Relaxed structures from a DFT study of these cases:
- W on Ga's site with added H near the interface of amorphous Al2O3 on β-Ga2O3(-201)
- W on Ga's site near the interface of amorphous Al2O3 on β-Ga2O3(-201)

They can include metastable forms and reference structures, such as a clean host or a free molecule. Learned potentials proposed many of the starting structures, and made any amorphous part.

A periodic cell (Al48Ga59HO162W, charge +3, net moment 1 μB), relaxed in r2SCAN:
271
Lattice="10.5862 0 0 0.3246 10.5813 0 0 0 25.3893" pbc="T T T"
Al 0.474 9.947 -0.001
Ga 5.99 8.673 0.108
Ga 3.697 6.658 0.179
Ga 9.902 2.277 0.31
Ga 7.853 0.138 0.397
Ga 1.7 4.257 0.378
O 3.38 4.861 0.845
O 5.454 6.945 0.813
O 1.001 2.71 1.105
O 6.229 4.006 1.145
O 0.4 5.525 1.077
O 7.606 9.089 1.066
O 4.784 9.918 1.118
O 9.614 0.48 1.184
O 3.899 1.895 1.221
O 8.394 6.132 1.156
O 6.674 1.406 1.28
O 2.641 7.667 1.301
O 10.503 8.498 1.314
O 1.869 10.432 1.311
O 8.862 3.369 1.448
Ga 4.372 3.744 2.037
Ga 6.48 5.873 1.996
Ga 3.238 9.26 2.125
Ga 2.102 1.592 2.172
Ga 1.043 7.175 2.195
Ga 8.708 8.024 2.163
Ga 5.121 0.755 2.357
Ga 7.298 2.879 2.442
Ga 9.396 4.949 2.447
Ga 10.862 10.12 2.601
O 4.963 5.281 3.147
O 2.822 3.159 3.201
O 9.908 6.714 3.248
O 7.15 7.342 3.173
O 3.341 0.363 3.266
O 5.524 2.507 3.305
O 7.676 4.63 3.34
O 2.074 6.048 3.448
O 1.515 8.842 3.399
O 0.667 1.075 3.518
O 4.271 8.214 3.498
O 9.302 9.433 3.482
O 8.319 1.769 3.632
O 10.521 3.956 3.604
O 6.454 10.261 3.559
Ga 1.678 4.348 3.937
Ga 3.806 6.487 3.913
Ga 6.012 8.519 3.989
Ga 7.821 0.083 4.141
Ga 10.014 2.269 4.093
Ga 3.23 0.482 5.067
Ga 5.431 2.603 5.124
Ga 9.746 6.895 5.094
Ga 7.55 4.786 5.161
Ga 1.341 8.952 5.198
O 9.255 5.223 5.717
O 0.85 7.274 5.733
O 4.86 0.978 5.753
O 7.064 3.109 5.765
O 1.601 4.406 5.899
O 6.425 5.977 5.949
O 3.669 6.58 5.878
O 5.859 8.705 5.901
O 2.976 9.511 5.905
O 7.695 0.266 5.999
O 2.086 1.662 6.022
O 9.875 2.435 5.98
O 4.276 3.79 6.004
O 8.622 8.061 5.955
O 10.798 10.161 6.022
Ga 1.916 6.284 6.94
Ga 4.163 8.3 6.912
Ga 6.286 10.454 6.936
Ga 0.352 1.16 6.982
Ga 8.066 2.022 6.999
W 2.698 3.226 6.99
Ga 10.174 4.167 6.991
Ga 4.927 5.429 6.988
Ga 7.094 7.487 6.978
Ga 9.231 9.563 7.02
H 2.409 10.118 7.217
O 9.312 0.779 8.013
O 6.523 1.429 7.992
O 0.935 2.833 7.989
O 8.713 3.546 8.03
O 3.143 4.99 7.987
O 0.385 5.618 7.954
O 5.307 7.12 7.996
O 2.576 7.754 7.969
O 7.479 9.223 7.995
O 4.755 9.868 7.962
O 2.031 10.504 8.089
O 3.723 2.176 8.23
O 5.911 4.303 8.214
O 8.127 6.39 8.198
O 10.321 8.477 8.213
Ga 7.585 4.764 8.844
Ga 9.804 6.81 8.813
Ga 3.402 0.407 8.915
Ga 5.493 2.644 8.862
Ga 1.403 8.823 8.876
Ga 9.177 0.924 9.9
Ga 0.773 3.048 9.919
Ga 2.969 5.182 9.917
Ga 5.159 7.287 9.886
Ga 7.328 9.385 9.877
O 0.349 1.307 10.301
O 2.503 3.466 10.349
O 4.675 5.597 10.413
O 6.867 7.69 10.402
O 9.039 9.805 10.386
O 5.81 0.025 10.575
O 8.005 2.14 10.604
O 10.19 4.268 10.59
O 1.797 6.4 10.612
O 3.975 8.498 10.591
O 3.104 0.665 10.661
O 5.271 2.782 10.671
O 7.454 4.907 10.684
O 9.668 7.003 10.656
O 1.256 9.125 10.657
Ga 1.326 0.306 11.68
Ga 6.467 1.544 11.685
Ga 3.518 2.445 11.708
Ga 8.645 3.682 11.682
Ga 5.69 4.558 11.744
Ga 0.238 5.798 11.707
Ga 7.873 6.652 11.728
Ga 2.442 7.901 11.711
Ga 10.059 8.754 11.689
Ga 4.637 10.002 11.704
O 1.946 1.859 12.605
O 4.104 3.995 12.65
O 10.674 10.318 12.608
O 4.714 1.184 12.723
O 6.915 3.305 12.737
O 6.309 6.093 12.698
O 8.515 8.188 12.659
O 2.865 9.636 12.683
O 7.52 0.437 12.802
O 9.725 2.573 12.771
O 1.31 4.689 12.797
O 9.111 5.426 12.759
O 0.684 7.558 12.783
O 5.697 8.902 12.815
O 3.47 6.853 12.92
Ga 9.197 0.925 13.375
Ga 0.797 3.041 13.416
Ga 2.949 5.178 13.484
Ga 5.153 7.284 13.502
Ga 7.366 9.359 13.451
Al 2.785 9.747 14.473
Al 4.662 1.215 14.552
Al 6.88 3.394 14.56
Al 9.126 5.514 14.607
Al 0.557 7.656 14.629
O 4.454 10.148 14.923
O 6.296 1.762 14.976
O 8.551 3.881 15.038
O 1.286 0.283 15.122
O 0.186 5.977 15.089
O 9.073 0.998 15.189
O 0.727 2.951 15.223
O 5.655 4.55 15.199
O 2.163 8.245 15.167
O 3.512 2.327 15.342
O 2.869 5.066 15.273
O 7.994 6.696 15.298
O 5.316 7.385 15.327
O 7.255 9.504 15.268
O 9.971 8.774 15.392
Al 6.425 6.088 15.941
Al 1.841 1.739 16.02
Al 7.287 0.701 16.139
Al 4.056 3.907 16.107
Al 9.624 2.757 16.225
Al 5.55 9.066 16.186
Al 10.482 10.371 16.187
Al 8.449 8.306 16.44
Al 1.345 5.161 16.459
O 5.623 0.155 17.043
O 7.951 2.296 17.03
Al 2.334 8.319 16.993
O 0.101 1.398 17.117
O 10.456 4.194 17.184
O 8.709 10.223 17.244
O 1.481 6.791 17.331
O 6.737 8.086 17.338
O 3.942 9.068 17.259
O 2.637 4.171 17.426
O 6.937 5.245 17.389
O 1.032 9.483 17.438
O 2.598 1.054 17.543
O 5.088 3.519 17.655
O 9.299 7.193 17.695
Al 4.083 0.16 17.924
Al 6.967 3.407 18.096
Al 1.071 0.447 18.286
Al 8.216 5.93 18.366
Al 3.805 4.112 18.721
Al 0.312 7.408 18.687
Al 7.782 0.517 18.846
Al 10.206 4.091 18.921
O 8.455 4.241 18.995
Al 6.62 8.253 19.119
O 6.622 1.9 19.155
O 10.691 5.737 19.548
O 2.104 7.903 19.597
O 4.367 0.437 19.669
O 4.172 5.557 19.656
O 7.479 6.791 19.719
O 4.92 8.329 19.718
O 7.536 9.614 19.72
O 0.461 2.853 19.845
O 9.138 0.671 19.904
O 10.3 8.573 19.918
O 1.165 0.163 19.95
O 3.492 2.928 19.993
Al 3.601 7.168 20.112
Al 5.213 2.055 20.27
Al 1.94 3.052 20.799
Al 1.235 9.096 20.832
Al 4.409 9.702 20.791
Al 10.532 1.261 20.895
Al 9.06 9.581 20.862
O 5.82 3.712 20.953
Al 5.036 5.293 21.322
Al 0.333 5.811 21.293
Al 7.991 6.476 21.388
O 1.667 4.644 21.653
O 9.254 5.228 21.846
O 4.081 6.848 21.804
O 2.909 9.41 21.76
O 1.575 1.809 21.938
O 8.652 8.013 21.916
O 10.606 10.225 21.928
O 5.41 1.468 21.974
O 0.922 7.308 21.992
O 6.412 6.229 22.075
O 5.522 9.309 22.105
O 9.504 2.197 22.241
O 8.147 10.514 22.34
Al 6.159 0.056 22.739
Al 5.621 3.136 22.733
O 4.306 4.405 22.761
Al 5.486 7.622 22.814
Al 8.908 3.729 22.882
Al 2.661 4.752 23.136
Al 9.27 0.634 23.194
O 7.208 3.704 23.474
Al 3.113 9.389 23.539
Al 1.75 1.706 23.65
Al 0.985 7.36 23.719
Al 8.63 8.298 23.651
O 6.926 7.955 23.997
O 3.06 0.513 24.093
O 2.081 3.391 24.132
O 2.181 6.096 24.231
O 9.873 7.047 24.239
O 4.269 8.125 24.202
O 1.541 8.935 24.271
O 0.252 1.029 24.365
O 5.28 2.428 24.396
O 9.763 4.124 24.428
O 9.417 9.729 24.418
O 6.205 10.496 24.509
O 8.267 1.681 24.691
Al 4.494 0.985 25.095
Al 6.835 2.887 25.098
Al 9.586 5.662 25.275

A periodic cell (Al48Ga59HO162W, charge +1, net moment 1 μB), relaxed in r2SCAN:
271
Lattice="10.5862 0 0 0.3246 10.5813 0 0 0 25.3893" pbc="T T T"
Al 0.475 9.926 -0.003
Ga 6.005 8.658 0.123
Ga 3.703 6.674 0.158
Ga 9.879 2.256 0.301
Ga 7.856 0.12 0.396
Ga 1.753 4.195 0.483
O 3.458 4.865 0.698
O 5.473 6.936 0.792
O 0.976 2.624 1.029
O 7.63 9.063 1.046
O 6.245 4.002 1.134
O 0.429 5.475 1.093
O 4.799 9.893 1.087
O 9.613 0.448 1.161
O 3.942 1.865 1.158
O 8.421 6.122 1.174
O 6.699 1.409 1.272
O 2.641 7.644 1.306
O 10.512 8.465 1.318
O 1.874 10.395 1.276
O 8.85 3.367 1.427
Ga 4.41 3.775 1.961
Ga 6.492 5.886 2.015
Ga 2.112 1.564 2.115
Ga 3.246 9.245 2.132
Ga 8.72 7.999 2.176
Ga 5.118 0.766 2.343
Ga 1.068 7.145 2.261
Ga 7.316 2.872 2.47
Ga 9.429 4.911 2.488
Ga 10.861 10.078 2.595
O 2.752 3.303 2.815
O 4.962 5.294 3.114
O 3.352 0.378 3.197
O 7.145 7.354 3.175
O 5.523 2.517 3.303
O 7.686 4.63 3.349
O 9.918 6.694 3.266
O 1.51 8.816 3.413
O 0.672 1.02 3.475
O 2.074 5.973 3.475
O 4.284 8.19 3.453
O 9.29 9.424 3.478
O 6.464 10.262 3.528
O 8.361 1.757 3.638
O 10.545 3.883 3.609
Ga 3.788 6.477 3.926
Ga 1.724 4.218 4.025
Ga 5.997 8.534 4.003
Ga 7.818 0.085 4.151
Ga 10.069 2.205 4.176
Ga 3.177 0.664 5.004
O 2.299 2.353 5.141
Ga 5.441 2.64 5.139
Ga 9.769 6.919 5.119
Ga 7.561 4.811 5.182
Ga 1.374 9.034 5.239
O 4.852 1.009 5.729
O 7.1 3.116 5.747
O 9.266 5.24 5.722
O 0.847 7.351 5.756
O 3.018 9.641 5.776
O 1.519 4.528 5.946
O 3.667 6.628 5.866
O 8.596 8.071 5.949
O 5.84 8.739 5.9
O 7.678 0.281 6.005
O 9.942 2.38 6.048
O 4.306 3.817 6.032
O 6.408 5.987 5.952
O 10.785 10.221 6.048
W 2.662 3.13 6.896
Ga 1.903 6.279 6.933
Ga 4.084 8.42 6.893
H 2.298 1.471 6.965
Ga 8.075 2.049 7.018
Ga 10.232 4.196 6.993
Ga 4.878 5.454 6.995
Ga 7.044 7.514 6.971
Ga 9.196 9.578 7.003
Ga 6.233 10.506 6.954
Ga 0.346 1.102 7.216
O 2.537 7.813 7.931
O 6.512 1.476 7.992
O 0.892 2.911 8.027
O 8.72 3.589 8.019
O 3.112 4.997 7.978
O 0.355 5.68 7.998
O 5.265 7.165 7.979
O 7.438 9.252 7.995
O 4.703 9.925 7.979
O 9.239 0.795 8.076
O 5.908 4.352 8.232
O 8.09 6.441 8.213
O 10.261 8.535 8.232
O 1.509 0.058 8.32
O 3.736 2.246 8.324
Ga 3.242 0.491 8.819
Ga 7.586 4.794 8.835
Ga 9.776 6.861 8.812
Ga 1.375 8.927 8.815
Ga 5.461 2.688 8.859
Ga 9.145 0.936 9.948
Ga 0.755 3.082 9.933
Ga 2.96 5.176 9.868
Ga 5.145 7.288 9.854
Ga 7.315 9.392 9.867
O 0.28 1.38 10.411
O 2.47 3.492 10.408
O 4.652 5.612 10.425
O 6.841 7.707 10.417
O 9.01 9.818 10.43
O 5.83 0.032 10.607
O 7.985 2.163 10.64
O 10.168 4.286 10.625
O 1.799 6.375 10.639
O 3.974 8.482 10.605
O 3.101 0.669 10.653
O 5.276 2.809 10.692
O 7.448 4.926 10.689
O 9.647 7.015 10.669
O 1.231 9.101 10.659
Ga 1.331 0.3 11.653
Ga 6.451 1.558 11.691
Ga 3.509 2.441 11.695
Ga 8.629 3.7 11.699
Ga 5.671 4.566 11.734
Ga 0.233 5.803 11.703
Ga 7.862 6.662 11.723
Ga 2.435 7.896 11.678
Ga 10.061 8.753 11.687
Ga 4.623 10.008 11.651
O 1.953 1.842 12.638
O 10.679 10.313 12.628
O 4.711 1.196 12.729
O 4.099 3.99 12.672
O 6.296 6.1 12.708
O 8.506 8.194 12.675
O 2.857 9.634 12.677
O 7.508 0.464 12.834
O 9.699 2.598 12.82
O 6.906 3.328 12.758
O 1.282 4.699 12.834
O 9.094 5.438 12.779
O 0.667 7.55 12.793
O 5.67 8.929 12.826
O 3.446 6.866 12.939
Ga 9.199 0.926 13.371
Ga 0.796 3.032 13.411
Ga 7.349 9.373 13.432
Ga 2.938 5.181 13.472
Ga 5.136 7.298 13.484
Al 4.652 1.224 14.541
Al 2.775 9.751 14.454
Al 6.868 3.403 14.563
Al 9.118 5.516 14.609
Al 0.549 7.655 14.618
O 4.437 10.163 14.938
O 6.282 1.775 14.998
O 1.277 0.275 15.137
O 8.535 3.891 15.07
O 10.759 5.983 15.11
O 9.07 1 15.195
O 0.723 2.947 15.229
O 5.646 4.557 15.215
O 2.153 8.251 15.165
O 2.86 5.069 15.272
O 7.99 6.699 15.314
O 5.31 7.393 15.321
O 7.247 9.509 15.262
O 3.506 2.329 15.352
O 9.969 8.773 15.396
Al 6.415 6.097 15.942
Al 1.838 1.737 16.019
Al 7.285 0.695 16.129
Al 4.048 3.913 16.103
Al 9.622 2.753 16.223
Al 5.545 9.07 16.175
Al 10.484 10.371 16.181
Al 8.446 8.306 16.431
Al 1.34 5.163 16.451
Al 2.328 8.321 16.98
O 5.624 0.147 17.054
O 0.096 1.395 17.125
O 7.954 2.281 17.052
O 10.457 4.191 17.189
O 8.707 10.216 17.238
O 1.484 6.791 17.334
O 6.734 8.084 17.334
O 3.936 9.063 17.26
O 2.634 4.175 17.428
O 6.925 5.25 17.396
O 1.028 9.478 17.443
O 2.593 1.052 17.546
O 5.083 3.515 17.661
O 9.298 7.192 17.696
Al 4.077 0.154 17.92
Al 6.962 3.407 18.098
Al 1.065 0.442 18.287
Al 8.21 5.935 18.363
Al 3.799 4.11 18.722
Al 0.314 7.409 18.685
Al 7.788 0.528 18.831
Al 10.208 4.094 18.924
O 8.454 4.247 18.993
Al 6.622 8.261 19.113
O 6.62 1.902 19.16
O 10.699 5.738 19.551
O 2.101 7.901 19.6
O 4.361 0.438 19.665
O 4.167 5.558 19.651
O 7.48 6.799 19.718
O 4.92 8.334 19.705
O 7.54 9.622 19.71
O 9.149 0.678 19.883
O 0.466 2.862 19.851
O 10.295 8.576 19.91
O 1.171 0.162 19.951
O 3.485 2.93 19.995
Al 3.604 7.171 20.106
Al 5.208 2.056 20.267
Al 1.94 3.06 20.817
Al 1.23 9.09 20.836
Al 4.412 9.704 20.79
Al 10.536 1.262 20.895
O 5.816 3.714 20.947
Al 9.06 9.588 20.86
Al 5.027 5.291 21.325
Al 0.335 5.809 21.297
Al 7.991 6.477 21.388
O 1.666 4.645 21.672
O 9.252 5.226 21.834
O 4.093 6.855 21.79
O 2.913 9.405 21.753
O 1.577 1.809 21.945
O 8.649 8.014 21.921
O 10.607 10.221 21.911
O 5.408 1.464 21.962
O 0.903 7.322 21.98
O 6.412 6.222 22.07
O 5.54 9.306 22.087
O 9.507 2.195 22.229
O 8.155 10.537 22.304
Al 6.173 0.056 22.726
Al 5.623 3.132 22.734
O 4.294 4.395 22.752
Al 5.491 7.624 22.813
Al 8.908 3.725 22.882
Al 9.276 0.624 23.193
Al 2.654 4.737 23.177
O 7.21 3.696 23.466
Al 3.107 9.382 23.537
Al 1.745 1.702 23.665
Al 0.981 7.353 23.712
Al 8.635 8.259 23.669
O 6.925 7.942 23.989
O 3.067 0.504 24.072
O 2.075 3.381 24.157
O 2.189 6.127 24.191
O 9.877 7.014 24.242
O 4.269 8.126 24.182
O 0.245 0.994 24.333
O 1.535 8.927 24.253
O 5.302 2.407 24.378
O 9.752 4.113 24.416
O 9.415 9.704 24.395
O 6.232 10.485 24.49
O 8.271 1.661 24.668
Al 4.513 0.955 25.075
Al 6.846 2.872 25.108
Al 9.615 5.629 25.305

A periodic cell (Al48Ga59HO162W, charge -1, net moment 1 μB), relaxed in r2SCAN:
271
Lattice="10.5862 0 0 0.3246 10.5813 0 0 0 25.3893" pbc="T T T"
Al 0.466 9.908 -0.001
Ga 3.71 6.68 0.14
Ga 6.01 8.657 0.122
Ga 9.85 2.248 0.282
Ga 7.852 0.113 0.405
O 3.538 4.863 0.584
Ga 1.834 4.108 0.695
O 5.488 6.943 0.772
O 0.936 2.524 0.982
O 7.64 9.048 1.026
O 9.604 0.429 1.149
O 3.947 1.855 1.146
O 6.264 4.003 1.107
O 0.467 5.435 1.101
O 4.799 9.899 1.068
O 6.698 1.417 1.25
O 8.452 6.115 1.159
O 2.647 7.639 1.291
O 10.521 8.454 1.303
O 1.87 10.371 1.262
O 8.841 3.367 1.41
Ga 4.446 3.793 1.915
Ga 6.504 5.899 2.008
Ga 2.091 1.526 2.096
Ga 3.248 9.234 2.141
Ga 8.736 7.99 2.171
Ga 1.086 7.132 2.273
Ga 5.105 0.782 2.356
Ga 7.312 2.881 2.473
O 2.633 3.43 2.541
Ga 9.44 4.908 2.498
Ga 10.861 10.07 2.598
O 4.964 5.304 3.073
O 3.339 0.392 3.189
O 7.153 7.36 3.156
O 5.495 2.542 3.283
O 7.688 4.636 3.337
O 9.931 6.695 3.259
O 4.3 8.184 3.43
O 1.522 8.812 3.4
O 0.677 1.017 3.478
O 2.097 5.961 3.473
O 9.286 9.425 3.46
O 6.471 10.263 3.496
O 8.363 1.75 3.606
O 10.57 3.871 3.581
Ga 3.803 6.473 3.946
Ga 1.766 4.187 4.044
Ga 6.005 8.539 4.006
Ga 7.816 0.086 4.153
Ga 10.063 2.211 4.17
Ga 3.166 0.735 5.013
O 2.491 2.525 4.954
Ga 5.395 2.7 5.145
Ga 9.773 6.93 5.122
Ga 7.558 4.818 5.184
Ga 1.389 9.054 5.236
O 4.871 1.027 5.702
O 7.096 3.116 5.718
O 9.259 5.255 5.715
O 0.847 7.379 5.753
O 3.034 9.672 5.752
O 1.441 4.586 5.944
O 6.414 6.013 5.938
O 3.667 6.675 5.865
O 8.599 8.087 5.946
O 5.848 8.758 5.893
O 7.682 0.29 5.998
O 9.927 2.396 6.029
O 4.325 3.926 5.984
O 10.785 10.23 6.033
H 2.111 1.454 6.741
W 2.608 3.151 6.877
Ga 1.886 6.29 6.932
Ga 4.079 8.434 6.884
Ga 6.229 10.53 6.949
Ga 8.084 2.067 7.004
Ga 10.251 4.217 6.99
Ga 4.874 5.46 6.976
Ga 7.044 7.531 6.963
Ga 9.207 9.601 6.996
Ga 0.393 1.133 7.176
O 2.531 7.827 7.936
O 6.534 1.481 7.998
O 8.71 3.611 8.005
O 3.083 5.009 7.973
O 0.338 5.715 8.018
O 5.264 7.168 7.976
O 7.442 9.265 7.994
O 4.71 9.919 7.984
O 9.265 0.812 8.062
O 0.847 2.953 8.066
O 5.886 4.364 8.249
O 8.066 6.463 8.232
O 3.73 2.191 8.296
O 10.243 8.562 8.255
O 1.498 0.07 8.356
Ga 3.235 0.485 8.821
Ga 5.425 2.68 8.82
Ga 7.571 4.799 8.828
Ga 9.757 6.882 8.817
Ga 1.367 8.938 8.819
Ga 2.952 5.174 9.85
Ga 5.144 7.288 9.841
Ga 9.156 0.938 9.921
Ga 0.756 3.079 9.933
Ga 7.318 9.394 9.856
O 2.471 3.496 10.434
O 4.638 5.621 10.444
O 6.831 7.718 10.444
O 0.27 1.388 10.464
O 9.003 9.832 10.457
O 5.834 0.024 10.626
O 3.976 8.473 10.626
O 3.1 0.662 10.675
O 8.002 2.155 10.661
O 5.275 2.806 10.684
O 10.174 4.279 10.662
O 7.445 4.928 10.699
O 1.802 6.364 10.667
O 9.638 7.018 10.689
O 1.225 9.097 10.679
Ga 4.623 10.004 11.649
Ga 1.333 0.295 11.662
Ga 6.453 1.556 11.673
Ga 3.512 2.434 11.688
Ga 8.631 3.695 11.697
Ga 5.67 4.561 11.718
Ga 0.234 5.799 11.708
Ga 7.861 6.661 11.724
Ga 2.437 7.889 11.679
Ga 10.06 8.754 11.692
O 4.717 1.196 12.74
O 1.966 1.832 12.671
O 4.111 3.979 12.692
O 6.299 6.09 12.727
O 8.507 8.19 12.699
O 2.857 9.626 12.696
O 10.685 10.301 12.666
O 6.905 3.326 12.765
O 9.09 5.437 12.8
O 0.663 7.543 12.811
O 7.495 0.476 12.861
O 9.688 2.609 12.862
O 1.275 4.703 12.868
O 5.658 8.935 12.855
O 3.438 6.869 12.968
Ga 9.197 0.925 13.367
Ga 0.8 3.027 13.413
Ga 7.345 9.375 13.427
Ga 2.945 5.172 13.47
Ga 5.137 7.292 13.483
Al 4.651 1.227 14.538
Al 2.774 9.747 14.461
Al 6.864 3.402 14.558
Al 9.116 5.509 14.615
Al 0.549 7.649 14.62
O 6.278 1.779 15.024
O 4.432 10.17 14.961
O 8.523 3.89 15.101
O 10.754 5.981 15.133
O 1.277 0.268 15.159
O 9.069 0.999 15.205
O 0.724 2.945 15.244
O 5.644 4.551 15.233
O 2.149 8.249 15.18
O 2.862 5.065 15.281
O 7.993 6.692 15.336
O 5.312 7.389 15.331
O 7.247 9.507 15.269
O 3.508 2.325 15.369
O 9.973 8.764 15.412
Al 6.413 6.091 15.947
Al 1.84 1.736 16.026
Al 7.291 0.684 16.127
Al 4.046 3.911 16.109
Al 9.623 2.745 16.23
Al 5.548 9.067 16.175
Al 10.488 10.367 16.183
Al 8.45 8.3 16.436
Al 1.338 5.154 16.451
Al 2.326 8.316 16.988
O 5.63 0.135 17.072
O 0.095 1.391 17.138
O 7.961 2.263 17.082
O 10.457 4.185 17.205
O 8.711 10.206 17.241
O 1.489 6.782 17.346
O 6.739 8.079 17.341
O 3.935 9.056 17.267
O 2.628 4.165 17.436
O 6.915 5.246 17.41
O 1.028 9.473 17.454
O 2.592 1.047 17.555
O 5.077 3.508 17.677
O 9.302 7.182 17.708
Al 4.076 0.146 17.921
Al 6.959 3.402 18.109
Al 1.063 0.437 18.296
Al 8.205 5.933 18.369
Al 3.788 4.101 18.732
Al 0.319 7.4 18.695
Al 7.797 0.537 18.823
Al 10.213 4.094 18.939
O 8.457 4.249 19.002
Al 6.627 8.267 19.116
O 6.619 1.902 19.174
O 10.716 5.731 19.569
O 2.105 7.903 19.6
O 4.358 0.438 19.665
O 4.152 5.553 19.654
O 7.479 6.801 19.723
O 4.922 8.338 19.695
O 7.548 9.627 19.704
O 9.163 0.683 19.869
O 0.474 2.869 19.872
O 10.296 8.576 19.905
O 1.18 0.161 19.959
O 3.471 2.927 20.01
Al 3.608 7.174 20.104
Al 5.2 2.055 20.271
Al 1.228 9.084 20.843
Al 4.416 9.703 20.791
Al 10.541 1.261 20.904
Al 1.939 3.067 20.859
O 5.801 3.713 20.947
Al 9.062 9.588 20.86
Al 5.01 5.287 21.339
Al 0.34 5.799 21.321
Al 7.989 6.472 21.394
O 1.659 4.637 21.729
O 9.247 5.218 21.83
O 4.109 6.866 21.779
O 2.92 9.402 21.752
O 8.651 8.007 21.924
O 10.604 10.211 21.899
O 5.401 1.457 21.957
O 1.575 1.806 21.973
O 0.896 7.332 21.969
O 6.41 6.209 22.072
O 5.562 9.301 22.065
O 9.501 2.186 22.218
O 8.158 10.547 22.279
Al 6.181 0.054 22.72
Al 5.608 3.123 22.741
O 4.276 4.383 22.752
Al 5.499 7.628 22.812
Al 8.897 3.711 22.877
Al 9.276 0.609 23.193
Al 2.646 4.706 23.265
O 7.2 3.679 23.454
Al 3.105 9.384 23.541
Al 1.738 1.702 23.704
Al 0.992 7.352 23.706
Al 8.644 8.225 23.682
O 6.93 7.932 23.979
O 3.068 0.498 24.074
O 2.082 3.356 24.23
O 2.219 6.169 24.159
O 9.894 6.983 24.234
O 4.281 8.142 24.164
O 1.531 8.929 24.239
O 0.23 0.96 24.308
O 5.301 2.385 24.372
O 9.739 4.09 24.4
O 9.412 9.681 24.377
O 6.238 10.472 24.475
O 8.264 1.638 24.645
Al 4.518 0.929 25.085
Al 6.843 2.853 25.111
Al 9.661 5.594 25.313
